We ran DD-RSH-CAM on Ir on Mg's site in rutile MgF2 [P42/mnm] and found that its r_min(Ir–F), charge state q = 0 is 2.04 Å, its Ir dopant offset from the lattice site at q = 0 is 0.01 Å, its r_min(Ir–F), charge state q = -1 is 2.22 Å, its Ir dopant offset from the lattice site at q = -1 is 0.00 Å, its r_min(Ir–F), charge state q = -2 is 1.97 Å and its Ir dopant offset from the lattice site at q = -2 is 1.04 Å.